Simulation summary

Pd5CuCd4 (P4/mmm, tetragonal), ε = +4.5% along [110], all other strain components zero
functional: PET-OMAD-S (machine-learned potential)
energy relative to the unstrained cell: 17.91 meV/atom
uniaxial stress, positive in tension: 7.683 GPa